Calculated properties

| crystal | system | functional | remark | nuclear quadrupole coupling constant C_Q of ¹⁷O [MHz] | EFG asymmetry parameter η |
|---|---|---|---|---|---|
| gallium zinc oxide (amorphous, 1 Ga per 1 Zn) | O atom (of a hydroxyl; neighbours Ga at 1.89 Å (which has 4 O), Ga at 1.92 Å (4 O); H at 0.982 Å; 0.98 Å from the defect) at interstitial H (charge +1; as a hydroxyl; nearest metals Ga at 2.4 Å, Ga at 2.5 Å, Ga at 2.6 Å, Zn at 2.9 Å and Zn at 3.1 Å) | LAK on r2SCAN geometries | such values missed their lab check; a learned potential made the glass; includes a lasting rearrangement of the glass | 6.91 | 0.79 |